Simulation summary

Compound, Theory, r(Ta–H) of the reacting bond in the first reactant [Å], Mayer bond order of the first reactant's reacting tantalum–hydrogen bond, "q(Ta) (Hirshfeld, reactant 1) [e]", Internuclear distance of the reacting H–O bond in the second reactant [Å], Mayer bond order of the second reactant's reacting hydrogen–oxygen bond
gas-phase protolysis TaH2Cp2(OH) + H2O → TaHCp2(OH)2 + H2, ωB97X-D3(BJ), 1.77, 0.95, 0.41, 0.96, 1.00